r²SCAN run on LiGeSbTe3 (space group P3m1), (0001) slab finished: surface energy = 0.28 J m-2
r²SCAN run on K2SO4 (space group Pnma), (011) slab finished: surface energy = 0.38 J m-2